Formula & System & Method & Remark & Eb relative to 2 free Cl atoms (positive if bound), at fixed charge q = +1 [eV] & Eb relative to 2 free Cl atoms (positive if bound), at fixed charge q = 0 [eV] \\
\hline
O vacancy decorated with 2 Cl atoms near the amorphous SiO₂/amorphous InGaZnO₄ interface & 1.3 Å into the amorphous InGaZnO4 from interface 1 & r2SCAN & one site in one model; its depth differs with its charge; not checked against measurements & 3.84 & 4.75 \\